With HSE06 ΔSCF on r²SCAN+rVV10 geometries, we obtain for a surface Zn atom (bonded to 3 O, and to O of the adsorbate; 1.6 Å below the adsorbate-free surface's top heavy atom) beside intact adsorbed MeOH on pristine am-InGaZnO4 surface (coverage 0.86 per nm²) (remark: its lab check passed, but had no case like this; one small patch, and a learned potential made the glass) a Zn 2p3/2 CLS relative to the substrate component of 0.34 eV. Calculations on a surface Zn atom (bonded to 3 O, and to S of the adsorbate; 1.1 Å below the adsorbate-free surface's top heavy atom) beside reacted EtSH (split into C2H5S (on Zn) and H (on O)) on hydroxylated wurtzite ZnO(0001) surface with 5.6 OH per nm² in bridge sites (coverage 0.92 per nm²) with PBEsol ΔSCF on r²SCAN+rVV10 geometries (remark: its lab check passed, but had no case like this; the slab has an unscreened polarization field; the slab's own field lowers the top's lines by roughly 0.2 eV against the substrate's; other products may be lower) yield a Zn 2p3/2 CLS relative to the substrate component of 0.35 eV.